Simulation summary

MnH3N (space group Pma2) by r2SCAN+rVV10 -> max. atomic moment 3.46 μ_B, μ_0M_s 0.00 T, FM stabilisation energy against the most favourable competing order -386 meV per magnetic atom
MgSiF6 (space group P312) by DFT (r2SCAN) -> ρ_calc 3.26 g cm⁻³, formation energy with respect to competing phases 16 meV per atom, cohesive energy of the solid 5.05 eV per atom
VRbHSe (space group P4/mmm) by r2SCAN+rVV10 -> atomic volume 21 Å³ per atom
Ba3ZnTa2O9 (space group P-3m1) by hybrid DFT (HSE06) -> total magnetic moment per atom 0.0 Bohr magnetons per atom
KCu3CdC6N6 (space group C2) by DFT (r2SCAN) -> formation energy from the elements 0.2 eV per atom
A15 Ti3Ir (space group Pm-3n) by DFT-PBE -> bulk modulus 165 GPa
ZnLu2BaO5 (space group Immm) by DFT (r2SCAN) -> total magnetic moment per atom 0.0 Bohr magnetons per atom
CaLiNa7As (space group P4/nmm) by DFT-PBE -> total magnetic moment per atom 0.0 Bohr magnetons per atom